Simulation summary

Cu2O3 (copper(III) oxide) (space group #65) by PBEsol+DMFT => largest lasting moment of a d shell in the paramagnet 0.353 μB, largest instantaneous moment of a d shell 1.025 μB